Computed values

| compound | system | theory | remark | ΔΦ [eV] |
|---|---|---|---|---|
| bare Rh(111) surface | ordered monolayer of the carboxylic acid C3H6O2 (R-COOH → RCOO* + ½ H2, R = ethyl), coverage 4.6 molecules nm⁻², 2 per surface cell | r²SCAN+rVV10 on rev-vdW-DF2 geometries | this kind of calculation missed its lab check; such changes were mostly too negative | -1.54 |